Li4 Ni1 O6 W1 (C2, no. 5) | r²SCAN+U | total magnetic moment per atom: 0.2 μB per atom
Ba1 Li1 Pa1 Te3 (P2$_1$/m, no. 11) | r²SCAN+rVV10 | total magnetic moment per atom: 0.3 μB per atom
Gd1 Mn4 Pa1 Si4 (P4/mmm, no. 123) | DFT (r2SCAN) | total magnetic moment per atom: 0.7 μB per atom
Ce1 Ge3 Nb1 (P6$_3$/mmc, no. 194) | DFT (r2SCAN) | total magnetic moment per atom: 0.0 μB per atom
Ag2AuNpCl8 (P-1) | r²SCAN+U | total magnetic moment per atom: 0.0 μB per atom
Mn5VO12 (C2/m) | r²SCAN+U+rVV10 | total magnetic moment per atom: 0.9 μB per atom
Al1 Sc6 Sn1 (P4/mmm, no. 123) | DFT (r2SCAN) | total magnetic moment per atom: 0.6 μB per atom
Co1 Cr1 V1 (P4/nmm, no. 129) | DFT (r2SCAN) | total magnetic moment per atom: 0.0 μB per atom
Na2 Ni1 O2 Rb1 (I4/mmm, no. 139) | DFT (r2SCAN) | total magnetic moment per atom: 0.0 μB per atom
Zr2AuZn3 (Fmmm) | DFT (r2SCAN) | total magnetic moment per atom: 0.0 μB per atom
Np1 O6 Pb2 Y1 (P2$_1$/c, no. 14) | r²SCAN+U | total magnetic moment per atom: 0.0 μB per atom
Cu3 Fe1 Na4 O8 (R$\bar{3}$m, no. 166) | r²SCAN+U | total magnetic moment per atom: 0.0 μB per atom
Ni4Pd5 (I4/mmm) | DFT (r2SCAN) | total magnetic moment per atom: 0.5 μB per atom
La6 Rh1 Sn2 (P$\bar{6}$2m, no. 189) | DFT (r2SCAN) | total magnetic moment per atom: 0.0 μB per atom
Cr2 Na1 O8 Pa1 (I$\bar{4}$m2, no. 119) | DFT (r2SCAN) | total magnetic moment per atom: 0.0 μB per atom
Cs3 F9 Hg2 K1 (P$\bar{3}$m1, no. 164) | DFT (r2SCAN) | total magnetic moment per atom: 0.1 μB per atom
Fe1 Zn1 (I4/mmm, no. 139) | DFT (r2SCAN) | total magnetic moment per atom: 1.2 μB per atom
Ba2 K1 O6 Pu1 (P2$_1$/c, no. 14) | r²SCAN+U | total magnetic moment per atom: 0.1 μB per atom
Cr8 Si8 Ta3 (Pnma, no. 62) | DFT (r2SCAN) | total magnetic moment per atom: 0.0 μB per atom
Cr1 In1 Rh2 (I4/mmm, no. 139) | DFT (r2SCAN) | total magnetic moment per atom: 0.0 μB per atom
I1 N1 Pa1 (R$\bar{3}$m, no. 166) | r²SCAN+rVV10 | total magnetic moment per atom: 0.0 μB per atom
As4 Co3 Ir1 La2 (P$\bar{4}$m2, no. 115) | DFT (r2SCAN) | total magnetic moment per atom: 0.0 μB per atom
B1 Co3 In1 (Pm$\bar{3}$m, no. 221) | DFT (r2SCAN) | total magnetic moment per atom: 0.0 μB per atom
La6IrSn2 (P-62m) | DFT (r2SCAN) | total magnetic moment per atom: 0.0 μB per atom